Computed values

a-Y2O3, reaction Y-O + H2 → Y-H + H-O of one molecule with one Y-O bond, local geometry of one bond selected for a low transition state: length 2.29 Å, Y–O–Y angles involving it 104° and 151°, 6 O nearest neighbours at the attacked Y, 3 Y at the leaving O by PBE0-D3(BJ) on r²SCAN+rVV10 geometries (remark: barely checked against measurements; a learned potential made the glass; probably about 0.2 eV too low, to judge by coupled cluster on molecules; the search is unsure in glasses with a metal; the attacked bond doesn't fully break) -> energy of the activated complex relative to the free gas and the bare glass 0.17 eV
rutile GeO2 (P42/mnm), As on Ge's site next to Si on Ge's site, charge 0, spin 1/2, about C2v symmetry, nucleus: O with 2 Ge at 1.86 to 1.88 Å and 1 As at 1.95 Å, 1.95 Å from the atom with the most spin, mean of 2 alike by HSE06 (remark: this charge is never the stable one) -> N_p↑ − N_p↓ in the atom's PAW sphere 0.054 electrons
uncovered (111) face of iridium, Si atom (bonded to O and 3 C) of intact adsorbed SiMe3(OH), at a coverage of 0.98/nm² by r²SCAN+rVV10 -> d(Si–O) 1.71 angstrom, shortest Si–C bond length 1.85 angstrom, Si-C bond length (max) 1.86 angstrom, height relative to the topmost heavy atom of the surface before adsorption 3.6 angstrom
adsorbate-free CoSi2(111) cut to expose an intact Si-Co-Si sandwich layer, surface Si atom (bonded to 3 Co and 2 Si, and to N of the adsorbate; 0.1 Å above the adsorbate-free surface's top heavy atom; one of 3 alike) beside intact adsorbed HfCp(NMe2)3, at a coverage of 0.91/nm² by r²SCAN on r²SCAN+rVV10 geometries (remark: partly dissociated, with a bond stretched by over 18%) -> ground-state Bader charge of Si 0.91 e, Bader atomic charge q(Si) in the core-hole final state, hole charge counted 0.04 e
a-InGaZnO (In:Ga:Zn = 3:2:1), O atom (bonded to 2 Ga and 1 Zn; 2.86 Å from the defect) at interstitial H (charge -1; as H on metal; nearest metals Zn at 1.7 Å, Zn at 1.8 Å, Ga at 3.1 Å, Zn at 3.1 Å and Ga at 3.2 Å) by r2SCAN (remark: such values missed their lab check; a learned potential made the glass; usually not the lowest form at this charge) -> NQCC C_Q for ¹⁷O 5.13 MHz, asymmetry parameter η of the electric field gradient tensor 0.61
wurtzite gallium(III) nitride, lithium–sulfur defect pair (LiGa–SN), charge +1, spin 1, about Cs symmetry, nucleus: S with 3 Ga at 2.26 to 2.29 Å and 1 Li at 2.29 Å, part of the defect, 3.13 Å from the atom with the most spin by HSE06 -> ³³S nuclear quadrupole coupling constant 4.60 MHz, η_Q 0.15, local spin population from Voronoi analysis 0.077 electrons, local s-channel spin population (PAW-sphere projection) 0.007 electrons, N_p↑ − N_p↓ in the atom's PAW sphere 0.053 electrons, atomic d spin population ρ_d (PAW sphere) 0.001 electrons
gaseous PFBr2, name: dibromofluorophosphine by G0W0@ωB97X-D3(BJ)//ωB97X-D3(BJ) -> IE of occupied level 7, numbered from the top with degenerate levels merged 16.8 eV, IE of occupied level 8, numbered from the top with degenerate levels merged 17.1 eV, IE of occupied level 9, numbered from the top with degenerate levels merged 17.2 eV
aqueous conversion of [Zn(C6H18N4)(H2O)2]²⁺ (distorted octahedral, singlet, ligand bound by 4 amine N) to [Zn(C6H18N4)(H2O)]²⁺ (trigonal bipyramidal, singlet, ligand bound by 4 amine N), balanced by liquid water; ligand, in any protonation state: triethylenetetramine by r²SCAN-D4/SMD//B3LYP-D4 with no outer waters (remark: not checked against measurements) -> standard Gibbs free energy change at 25 °C -8.3 kJ/mol
third intermediate in the aqueous cleavage of the Si-O bond of SiF3-OTi(OH)3 (a cluster model of a silicate of Ti) by water (helped by H3PO4), 3 further explicit waters, etchant at 1 mol/L, associative path; at this point: adduct by ωB97M-V/SMD//B3LYP-D4 -> WBI(Si–O_leaving) 0.56, q_IAO(central Si) 1.94 e, partial charge on the leaving oxygen from intrinsic atomic orbital analysis -0.75 e
Si on Ta's site in amorphous Ta50C25N25, mean over sites by RPBE on r²SCAN geometries (remark: not checked against measurements; a learned potential made the glass; only 2 sites gave a value; sites were chosen for an easy hop of the host's atom) -> binding energy with an adjacent tantalum vacancy, positive when binding is favorable 0.23 eV, vacancy-hop activation energy relative to Ta self-diffusion (migration barrier difference minus binding energy) -1.15 eV
α-cristobalite SiO2(101) with 4.9 single silanols per nm², reaction Ge-O-H* + TiCl4 → Ge-O-TiCl3* + HCl (next cycle's ligand exchange; following O-H* + GeCl4 → O-GeCl3* + HCl and then O-GeCl3* + H2O → O-GeCl2(OH)* + HCl and then O-GeCl2(OH)* + H2O → O-GeCl(OH)2* + HCl and then O-GeCl(OH)2* + H2O → O-Ge(OH)3* + HCl; the grafted Ge is bonded to one O of the surface), 1.63 nm² cell by transition-state theory on HSE06-D3(BJ)//r²SCAN+rVV10 with a CCSD(T) cluster correction (remark: r2SCAN+rVV10 missed its lab check on barriers) -> log10 k for the surface reaction of the adsorbed reactant (k in s⁻¹, 300 °C) 6.9, log10 k for the surface reaction of the adsorbed reactant (k in s⁻¹, 400 °C) 7.9
reaction Ru(CH2CHCHCH2)(PhEt)* + O* → Ru(cyclo[C(CHCH3)CHCHCHCHCH])(CH2CHCHCH2)* + OH* on Ru(0001), PhEt: ethylbenzene by harmonic transition-state theory on rev-vdW-DF2 (remark: this method missed its lab check on barriers; a bond is so stretched that an adsorbate may be little more than its pieces; the barrier may be too low, as DFT didn't follow the whole path; the barrier may be far too high, as the path may not begin at the reactant's lowest pose) -> log10 of the forward rate constant in s⁻¹ at 200 °C, per site at unit coverages -5.3, log10 of the forward rate constant in s⁻¹ at 300 °C, per site at unit coverages -2.2, log10 of the forward rate constant in s⁻¹ at 400 °C, per site at unit coverages 0.0
amorphous In-Zn oxide (In:Zn = 1:1), Zn atom (bonded to 4 O; 3.39 Å from the defect) at an O vacancy (charge 0; the missing O was bonded to 1 In and 2 Zn; nearest metals Zn at 1.7 Å, In at 1.8 Å, Zn at 2.3 Å, Zn at 3.4 Å and Zn at 3.5 Å) by LAK on r²SCAN geometries (remark: such values missed their lab check; a learned potential made the glass; the structure isn't a minimum in HSE06) -> C_Q (e²qQ/h) of ⁶⁷Zn -29.3 MHz
a-InGaZnO (In:Ga:Zn = 1:2:1), H atom (neighbours Ga at 1.60 Å (which has 3 O), Zn at 1.66 Å (3 O); nearest O at 2.47 and 2.75 Å; H at 2.23 Å) at an O vacancy holding two H (charge 0; as two H on metals; the missing O was bonded to 2 Ga and 1 Zn; nearest metals Zn at 1.7 Å, Ga at 1.9 Å, Ga at 2.1 Å, Ga at 3.1 Å and Zn at 3.3 Å) by LAK on r²SCAN geometries (remark: such values missed their lab check, which had only other elements; a learned potential made the glass) -> C_Q(²H) 0.103 MHz, asymmetry parameter η of the electric field gradient tensor 0.17
aqueous [TiCl2(OH)2(H2O)2]⁻, octahedral, doublet by B3LYP-D4/C-PCM with 12 explicit outer waters -> av. Ti–Cl bond distance 2.538 angstrom, average Ti–O distance to the hydroxo ligands 1.924 angstrom, mean Ti–O(H2O) bond length 2.325 angstrom, number of H-bonds donated to outer-shell waters 5, number of hydrogen bonds accepted from outer-sphere water molecules 7
As_2O≡Ga• near Al2O3 on cation-terminated In0.5Ga0.5As(001), 0.5 Å into the In0.5Ga0.5As from interface 2, the lower cation-terminated (001) face of In0.5Ga0.5As against Al2O3, total charge 0, reaction: Ga• + H2S → Ga-SH + H by HSE06 (remark: one path at one site in one model; the dangling bond's spin starts on another atom; the released atom ends up bonded, not free; not checked against measurements) -> forward activation energy 1.01 eV, reverse barrier 0.05 eV, reaction energy, ΔE 0.96 eV
the gas-phase oxidative addition Pt(CH3)2 + SiHCl3 → PtH(SiCl3)(CH3)2 by PBE0-D3(BJ)//ωB97X-D3(BJ) (remark: the same calculation in ωB97M-V missed its lab check on activation energies) -> relative enthalpy ΔH of the singlet TS in step 2 of 2 at 298 K (separated reactants as zero) -108.9 kJ/mol
fluorinated hexagonal wurtzite (P6_3mc) ZnO(10-10) with 11.9 F/nm², ligand transfer F* + Al(CH3)3 → CH3* + AlF(CH3)2, which hands CH3 to a top Zn atom (originally bonded to 4 F and 1 O), 1.34 nm² supercell by r²SCAN+rVV10 (remark: this method missed its lab check on barriers; a higher saddle may lie on the way; a lower path may exist; a more strongly bound state lies off this path; the saddle may be that of another motion; the surface is metastable, as it has a lower form) -> effective activation energy E_a,eff (largest uphill climb from any state to a later one, desorption included) 1.61 eV
indium gallium zinc oxide (P2/m, monoclinic), lithium–zinc defect pair (LiZn–ZnGa), Ga and Zn ordered in rows, charge -1, spin 1/2, about C1 symmetry, nucleus: Zn with 5 O at 1.98 to 2.24 Å, part of the defect, 2.01 Å from the atom with the most spin by HSE06 (remark: the isotropic part lacks core polarization) -> smallest-magnitude principal value of the ⁶⁷Zn hyperfine tensor -14.5 MHz, ⁶⁷Zn principal hyperfine coupling constant (intermediate in magnitude) -14.7 MHz, ⁶⁷Zn A-tensor principal value (largest by magnitude) -16.5 MHz
wet chemical oxidation of the In-Sb bond in InSb (cluster model InCl2(H2O)-SbH2) by aqueous H2O2, +3 explicit H₂O, c(etchant) = 1 mol/L, stepwise oxidation, alternative to the most favorable path found by PBE0-D3(BJ)/SMD//B3LYP-D4 (remark: this method missed its lab check; the vibrations don't confirm a saddle; the metal has fewer neighbors than in many solids, so may react far more easily than its film; the metal may hold too few waters; ωB97M-V's barriers on metals are below measured ones) -> Gibbs energy of activation at 25 °C taken as the largest increase from the reactants or any preceding minimum 92.4 kJ/mol
thermal ALD of rhodium on the (111) surface of Rh from (methylcyclopentadienyl)(1,3-cyclohexadiene)rhodium and then O2, doses: 10 Pa for 2 s then 100 Pa for 10 s, with 5 s purges, chd: 1,3-cyclohexadiene by a mean-field microkinetic model on rev-vdW-DF2 (worse than guessing on published processes) (remark: this model missed its lab check; depends on steps whose barriers are unknown; the model has no sink for the precursor's carbon, so any that stays limits growth; no sign that the precursor is stable; the precursor may go on decomposing, so the real window may end far lower; the film may be impure) -> maximum ALD window temperature in a 50–400 °C scan 400 °C
o-hafnium dioxide (Pca21, orthorhombic), oxygen–oxygen defect pair (O_i–O_i), charge 0, at a 3-fold site of O, C1 symmetry, local vibrational mode: the highest of 2, mainly a stretch of O-O by RPBE at r²SCAN's lattice (remark: its lab check passed, but had no case like this) -> ω_harm 895 cm⁻¹
4H-carborundum, complex of a fluorine substitutional on carbon and a vanadium substitutional on silicon, 4H polytype, charge +1, spin 3/2, on the hexagonal site of C and the quasi-cubic site of Si, about C1 symmetry, nucleus: V with 3 C at 2.00 to 2.04 Å and 1 F at 2.05 Å, part of the defect and with the most spin by PBEsol on HSE06 geometries (remark: transition-metal guests' couplings missed their lab check; this charge is never the stable one; a state with opposed spins is lower; the ground state is unsure; the orbital term is left out, and may be large) -> isotropic hyperfine constant a_iso of vanadium-51 -34.5 MHz, b(⁵¹V) (A_∥ = a + 2b) 16.5 MHz
Hf0.5Zr0.5O2:(Y,P) in the polar Pca2₁ phase, on 3.12% and 3.12% of cation sites respectively, zero external stress, one Hf15Zr15YPO64 SQS supercell, one domain, index 1 for the long axis and 3 for the polar axis, pointing along P relative to fluorite by r²SCAN+rVV10 (remark: not checked against measurements) -> piezoelectric constant e33 -1.33 C m⁻², piezoelectric constant e31 -1.62 C m⁻², piezoelectric constant e32 -1.55 C m⁻², piezoelectric constant e15 -0.18 C m⁻², piezoelectric constant e24 0.67 C m⁻²
ScAl (Pm-3m), V migration by the vacancy mechanism, on Sc's site, paired with a vacancy of Sc by optB86b-vdW on r²SCAN geometries (remark: not checked against measurements) -> solute–vacancy binding energy (positive = attractive) 0.18 eV
Si dangling bond (backed by two Si and one Ge) with added SH near the interface of HfO2/SiO2 on Si0.75Ge0.25(001) strained to Si, 0.5 Å from interface 1 into the Si0.75Ge0.25, whose upper (001) face abuts SiO2 by HSE06 (remark: one site in one model; shallow levels aren't counted; a lower structure may be missing; its depth differs with its charge) -> stable charge state q for E_F anywhere in the Si0.75Ge0.25 band gap 0.00 e
single cadmium atom on free-standing graphene with a V2(555-777) defect by rev-vdW-DF2 on r²SCAN+rVV10 geometries (remark: the same calculation in r2SCAN+rVV10 missed its lab check) -> E_ads at the most favorable site, referenced to the isolated atom, positive for binding 0.14 eV, penetration transition-state energy vs. free atom 7.13 eV, most favourable site energy, adatom on the perfect sheet taken as zero 0.00 eV, ΔE_TS for passing through the sheet (ref. adatom on pristine sheet) 7.27 eV
free-standing (101)-oriented anatase TiO2 film (I41/amd, 4 cation layers thick), 2×1 surface cell, 39 Å², top and bottom faces each with 1 substitutions of 2 Cl for one O by r²SCAN+rVV10 (remark: not checked against measurements) -> cation-plane spacing d(1–2), numbered from the outermost plane, mean of top and bottom 3.535 angstrom, cation-plane spacing d(2–3), numbered from the outermost plane, mean of top and bottom 3.523 angstrom
ruthenium monosilicide (Pm-3m, cubic), vacancy-mediated migration of tin, from substitutional Sn on the Ru sublattice plus an Ru vacancy, the most stable pair having Sn on an Si site by r2SCAN (remark: this method missed its lab check; may not be converged with the cell's size; an upper bound) -> diffusion activation energy at constant vacancy concentration 2.75 eV
CF3COOH adsorbed on bare monoclinic ZrO2(-111), coverage 0.75 per nm², reacted: split into C2O2F3 (on Zr) and H (on O), 1 O-H bond opened by ωB97M-V//r²SCAN+rVV10 (remark: not checked against measurements; other products may be lower) -> reaction energy for chemisorption from the gas, with reaction at the surface (negative = exothermic) -3.06 eV
wurtzite aluminium nitride (P63mc, hexagonal), boron–carbon defect pair (BAl–CN), charge +2, spin 1/2, about Cs symmetry, nucleus: C with 1 N at 1.53 Å, 1 B at 1.54 Å and 2 Al at 2.33 Å, part of the defect and with the most spin by DD-PBE0 on HSE06 geometries -> isotropic ¹³C hyperfine coupling constant 68.7 MHz, dipolar ¹³C hyperfine coupling constant T (A∥ = a_iso + 2T) 59.4 MHz, local spin population from Voronoi analysis 0.629 electrons
Li/In co-doped zinc-blende ZnO (16.7% Li and 16.7% In, as fractions of cation sites), no applied stress, one SQS realization with cell contents Zn32Li8In8O48 by PBEsol (remark: not checked against measurements) -> E − E_wz 4.4 meV per formula unit